First-principles data

crystal, space group, system, functional, bulk modulus B_0 [GPa]
In4SbAs2P, P-42m, -, PBE+D3, 50
In2AlP3, I-4m2, on the lattice of In2AlAs3, PET-OMat-S (machine-learned potential), 36